* bare Si0.5Ge0.5(100), with buckled dimers (p(2×2)), surface Si atom (bonded to Si and 2 Ge, and to N of the adsorbate; 0.6 Å below the adsorbate-free surface's top heavy atom) beside intact adsorbed Hf(NMe2)4, coverage 0.82 per nm²: r2SCAN+rVV10 (remark: one random arrangement of the alloy; a bond of the surface opens) Si-Si bond distance 2.34 angstrom, minimum Si–Ge bond length 2.41 angstrom, length of the longest silicon–germanium bond 2.46 angstrom, silicon–nitrogen bond distance to the adsorbate 1.86 angstrom